First-principles data

a-SiO2 terminated by OH at an areal density of 4.1 nm⁻², band of the Si-O stretch of OH bonded to Si (mixed with the Si-O stretch of O bonded to Hf and Si; motion of the slab's own bonds; 2 modes per cell) at the reacting site after the step O-H* + O-Hf(C5H5)(NMe2)2* → (O)2Hf(C5H5)(NMe2)* + HNMe2 (earlier: HfCp(NMe2)3 binds at O-H and loses NMe2 as HNMe2), 1.5 nm² cell; GGA-PBEsol (remark: one small patch, and a learned potential made the glass; the product may have lower forms); mean length of the stretching bonds: 1.614 Å
otherwise H-terminated Si(110), band of the Si-H stretch of SiH bonded to Ge (one mode per cell) at the reacting site after the step SiH2Cl* → SiH* + HCl(g) (at two bonded surface atoms (Ge-SiH2Cl and Ge-H)), 1.3 nm² cell; r2SCAN+rVV10 (remark: the product may have lower forms); mean length of the stretching bonds: 1.523 Å; Cartesian force constant between the bond's two atoms (along the bond): 14.2 eV/Å²
β-phase Si3N4 (0001) surface with areal densities of 6.0 NH2/nm² and 6.0 NH/nm², band of the N-H stretch of hydrogen-bonded NH bonded to two Si (one mode per cell) at the reacting site after the step N-H* + SiH3(NiPr2) → N-SiH3* + HNiPr2, 1.5 nm² cell; GGA-PBEsol (remark: the product may have lower forms); mean length of the stretching bonds: 1.037 Å